Calculated properties

Crystal  Symmetry  Method  Remark  Highest zone-center phonon frequency [cm⁻¹]
intermetallic Hf5Cu  P4/mmm, no. 123  hybrid DFT (HSE06)  without LO-TO splitting  140